Computed values

Crystal & Space group & Case & Theory & Relative energy taking the R-3 atomic ordering with 25% unlike-species pairs as zero [meV atom⁻¹] \\
\hline
SnMgO3 & #148 & R-3 site ordering, fraction of unlike pairs = 38% & rigid-ion Morse (force field) & 64.32 \\